Simulation summary

Crystal & Case & Method & Remark & Quadrupolar coupling C_Q(²H) [MHz] & Electric field gradient asymmetry parameter \\
\hline
a-InGaZnO4 cooled at a rate of 270 × 10¹² K/s & H atom (of a hydroxyl; nearest O at 0.983 and 1.66 Å; its O has Zn at 1.86 Å (which has 3 O), Zn at 1.96 Å (5 O)) at interstitial H (charge +1; as a hydroxyl; nearest metals Zn at 2.3 Å, Zn at 2.4 Å, Ga at 2.5 Å, Ga at 2.8 Å and In at 3.2 Å) & HSE06 on r2SCAN geometries & such values missed their lab check, which had only other elements; a learned potential made the glass & 0.233 & 0.11 \\
amorphous oxide with a metal composition of In:Ga:Zn = 1:1:2 & H atom (neighbours Ga at 1.65 Å (which has 3 O), Zn at 1.82 Å (3 O), In at 2.22 Å (5 O); nearest O at 2.62 and 2.66 Å) at an O vacancy holding one H (charge -1; as H on metal; the missing O was bonded to 1 In, 1 Ga and 2 Zn; nearest metals Zn at 2.0 Å, Ga at 2.0 Å, In at 2.1 Å, Zn at 2.3 Å and Zn at 3.4 Å) & HSE06 on r2SCAN geometries & such values missed their lab check, which had only other elements; a learned potential made the glass; it may ionize in a larger cell; metals trap two of the electrons, and in HSE06 such forms are almost never as stable as charge +1 & 0.062 & 0.66 \\
amorphous Ga-Zn oxide (Ga:Zn = 1:1) & H atom (neighbours Zn at 1.61 Å (which has 3 O), Zn at 1.63 Å (4 O); nearest O at 2.68 and 2.92 Å) at an O vacancy holding one H (charge +1; as H on metal; the missing O was bonded to 1 Ga and 3 Zn; nearest metals Zn at 1.7 Å, Zn at 1.8 Å, Zn at 2.6 Å, Ga at 3.2 Å and Ga at 3.2 Å) & HSE06 on r2SCAN geometries & such values missed their lab check, which had only other elements; a learned potential made the glass; includes a lasting rearrangement of the glass & 0.109 & 0.07 \\
indium gallium oxide (amorphous, 3 In per 1 Ga) & H atom (of a hydroxyl; nearest O at 0.966 and 2.40 Å; its O has Ga at 2.03 Å (which has 6 O), In at 2.29 Å (6 O), In at 2.32 Å (4 O)) at interstitial H (charge -1; as a hydroxyl; nearest metals In at 2.6 Å, Ga at 2.6 Å, In at 2.8 Å, In at 2.8 Å and In at 3.1 Å) & DFT (r2SCAN) & such values missed their lab check, which had only other elements; a learned potential made the glass; it may ionize in a larger cell; metals trap two of the electrons, and in HSE06 such forms are almost never as stable as charge +1; includes a lasting rearrangement of the glass & 0.300 & 0.01 \\
amorphous oxide with a metal composition of In:Ga:Zn = 1:2:1 & H atom (of a hydroxyl; nearest O at 0.999 and 1.59 Å; its O has Ga at 1.85 Å (which has 4 O), In at 2.13 Å (5 O)) at interstitial H (charge -1; as a hydroxyl; nearest metals Ga at 2.5 Å, Ga at 2.6 Å, Ga at 2.6 Å, In at 2.7 Å and Ga at 3.4 Å) & HSE06 on r2SCAN geometries & such values missed their lab check, which had only other elements; a learned potential made the glass; metals trap two of the electrons, and in HSE06 such forms are almost never as stable as charge +1; includes a lasting rearrangement of the glass & 0.190 & 0.09 \\
amorphous oxide with a metal composition of In:Ga:Zn = 2:1:1 & H atom (of a hydroxyl; nearest O at 0.966 and 2.40 Å; its O has Ga at 1.89 Å (which has 4 O), In at 2.22 Å (6 O)) at interstitial H (charge +1; as a hydroxyl; nearest metals Ga at 2.5 Å, In at 2.7 Å, In at 3.0 Å, In at 3.3 Å and Zn at 3.5 Å) & DFT (r2SCAN) & such values missed their lab check, which had only other elements; a learned potential made the glass & 0.298 & 0.04 \\
amorphous oxide with a metal composition of In:Ga:Zn = 1:1:4 & H atom (of a hydroxyl; nearest O at 0.979 and 2.30 Å; its O has Zn at 2.00 Å (which has 4 O), In at 2.28 Å (5 O), In at 2.42 Å (3 O)) at interstitial H (charge -1; as a hydroxyl; nearest metals Zn at 2.5 Å, Zn at 2.6 Å, In at 2.7 Å, In at 2.8 Å and Zn at 2.9 Å) & LAK on r2SCAN geometries & such values missed their lab check, which had only other elements; a learned potential made the glass; it may ionize in a larger cell; metals trap two of the electrons, and in HSE06 such forms are almost never as stable as charge +1 & 0.262 & 0.00 \\
am-In2O3 & H atom (neighbours In at 1.85 Å (which has 5 O), In at 1.89 Å (4 O); nearest O at 2.66 and 2.80 Å) at an O vacancy holding one H (charge +1; as H on metal; the missing O was bonded to 3 In; nearest metals In at 1.6 Å, In at 2.2 Å, In at 2.4 Å, In at 3.1 Å and In at 3.8 Å) & LAK on r2SCAN geometries & such values missed their lab check, which had only other elements; a learned potential made the glass; includes a lasting rearrangement of the glass & 0.065 & 0.34 \\